First-principles data

formula & symmetry & experiment & functional & remark & result \\
\hline
hexagonal La(OH)3 & P63/m & formation enthalpy = -1410 kJ/mol (298.15 K) & r2SCAN meta-GGA & - & energy of formation -2.09 eV/atom \\
orthorhombic Ag2YBiS4 & Imma, #74 & - & r2SCAN meta-GGA & - & density 6.04 g/cm³; cohesive energy 3.91 eV/atom \\
trigonal Ni2TeO6 & P312, #149 & - & r2SCAN+U & - & largest atomic moment 1.67 μB; magnetisation 0.00 T; lead of parallel spins over the best other order -4 meV per magnetic atom \\
tetragonal Sr2Nb5O9 & P4/mmm, #123 & - & r2SCAN meta-GGA & - & shear modulus 109 GPa; Young's modulus 276 GPa \\
tetragonal Li2PdF6 & P42/mnm, #136 & - & r2SCAN+rVV10 & - & energy of formation -2.32 eV/atom \\
NiFeVO5 & C2/c & - & a study of an altermagnet's splitting in HSE06 (with r2SCAN's k-mesh correction) & from a coarse k-mesh & mean altermagnetic splitting in HSE06 0.076 eV \\
rhombohedral SrPtZn2 & R-3m, #166 & - & r2SCAN meta-GGA & - & shear modulus 24 GPa; Young's modulus 63 GPa \\
RuIr2B2 & P-6m2 & - & r2SCAN meta-GGA & - & density 14.79 g/cm³; cohesive energy 6.79 eV/atom; states at Fermi level 0.44 per eV per atom \\
trigonal BiCrIrO6 & P312, #149 & - & r2SCAN+U & - & net moment 0.00 μB/atom \\
Ac2TiO2N2 & I4/mmm & - & r2SCANh & - & calculated band gap 1.54 eV \\
tetragonal LiTiF4 & I41md, #109 & - & r2SCAN meta-GGA & - & calculated least direct gap 0.97 eV \\
trigonal Li2SiF6 & P312, #149 & - & G0W0 with spin-orbit coupling & - & calculated band gap 14.15 eV \\